First-principles data

potassium actinium osmium oxide (K3AcOs2O9) (space group P-3m1, no. 164) by DFT-HSE06 → max. abs. magnetic moment per Os atom (within atomic spheres) 0.82 μB, max. abs. magnetic moment per O atom (within atomic spheres) 0.16 μB
Fr3Na(O2)4 (space group I-42m, no. 121) by DFT-HSE06 → max. abs. magnetic moment per O atom (within atomic spheres) 0.33 μB
strontium zinc cobalt oxide (Sr12Zn2Co6O25) (space group C2/m, no. 12) by DFT-HSE06 → max. abs. magnetic moment per Co atom (within atomic spheres) 2.92 μB, max. abs. magnetic moment per O atom (within atomic spheres) 0.34 μB
barium manganese scandium oxide (Ba2MnScO6) (space group Fm-3m, no. 225) by DFT-HSE06 → max. abs. magnetic moment per Mn atom (within atomic spheres) 2.56 μB, max. abs. magnetic moment per O atom (within atomic spheres) 0.18 μB
KTP-type KCr(PO4)F by DFT-HSE06 → max. abs. magnetic moment per Cr atom (within atomic spheres) 2.45 μB
Mn2AsO6 (space group P321, no. 150) by DFT-HSE06 → max. abs. magnetic moment per Mn atom (within atomic spheres) 3.40 μB
Zr3TeBr7 (space group P3m1, no. 156) by DFT-HSE06 → max. abs. magnetic moment per Zr atom (within atomic spheres) 0.54 μB
cesium cobalt chromium fluoride (Cs2Co3CrF12) (space group R-3m, no. 166) by DFT-HSE06 → max. abs. magnetic moment per Co atom (within atomic spheres) 2.91 μB, max. abs. magnetic moment per Cr atom (within atomic spheres) 2.42 μB, max. abs. magnetic moment per F atom (within atomic spheres) 0.11 μB
Ag3Pd3IrO8 (space group C2/m) by DFT-HSE06 → max. abs. magnetic moment per Ir atom (within atomic spheres) 0.76 μB, max. abs. magnetic moment per O atom (within atomic spheres) 0.12 μB
cesium zinc ruthenium fluoride (CsZnRuF6) (space group Imma, no. 74) by DFT-HSE06 → max. abs. magnetic moment per Ru atom (within atomic spheres) 0.65 μB
silver nickel fluoride (Ag2NiF6) (space group P4_2/mnm, no. 136) by DFT-HSE06 → max. abs. magnetic moment per Ni atom (within atomic spheres) 1.69 μB, max. abs. magnetic moment per Ag atom (within atomic spheres) 0.62 μB
thallium barium iron oxide (TlBa2FeO5) (space group Cmc2_1, no. 36) by DFT-HSE06 → max. abs. magnetic moment per Fe atom (within atomic spheres) 3.73 μB, max. abs. magnetic moment per O atom (within atomic spheres) 0.23 μB
MoN2F4 (space group P-1, no. 2) by DFT-HSE06 → max. abs. magnetic moment per Mo atom (within atomic spheres) 1.03 μB
Mo5O12F3 (space group P1, no. 1) by DFT-HSE06 → max. abs. magnetic moment per Mo atom (within atomic spheres) 0.56 μB
calcium manganese titanium oxide (Ca8Mn5Ti3O24) (space group P4/mmm, no. 123) by DFT-HSE06 → max. abs. magnetic moment per Mn atom (within atomic spheres) 2.52 μB
KRu(SO4)2 (space group C2/m) by DFT-HSE06 → max. abs. magnetic moment per Ru atom (within atomic spheres) 0.65 μB